crystal & symmetry & system & functional & VBM depth below vacuum [eV] \\
\hline
ZrGeO$_4$ & I4$_1$/amd & (110) facet, film thickness 4.7 Å & HSE & 8.85 \\
PbSnSTe & Cm & (010) surface, 8.6 Å film & HISS & 4.99 \\